Calculated properties

r2SCAN+rVV10 predicts that the reaction Ga(CH3)3(g) + H* → Ga(CH3)2* + CH4(g) (exchange with a surface group; the two bonds swap partners) at a surface Si atom on Si(001)-(2×1):H (2.36 nm² cell) has a ΔZPE‡ relative to the adsorbed pre-reaction complex of -0.01 eV, a ΔZPE (separated reactants → transition state) of 0.01 eV, a ZPE contribution to the adsorption energy of the intact reactant of 0.02 eV and a change in zero-point energy from isolated reactants to isolated products of 0.08 eV.
r2SCAN+rVV10 predicts that the reaction O-H* + (O)2WCl3* → (O)3WCl2* + HCl (later ligand exchange; following O-H* + WCl5 → O-WCl4* + HCl and then O-H* + O-WCl4* → (O)2WCl3* + HCl; the grafted W is bonded to two O of the surface) on non-crystalline SiO2 with 4.1 surface OH per nm² (1.45 nm² cell) (remark: one patch of a glass that a learned potential made) has a ZPE correction to the barrier of -0.14 eV.
r2SCAN+rVV10 predicts that the reaction Ge (second layer) + Si (top layer) → Ge (top layer) + Si (second layer) (direct exchange between the top two layers; the two bonded atoms swap places directly, with no adatom or vacancy to help) on H-covered Si(001)-2×1 (2.36 nm² cell) (remark: a bare dimer is flat rather than buckled in some state) has a ZPE correction to the barrier of -0.09 eV and a ΔE_ZPE of the reaction of -0.01 eV.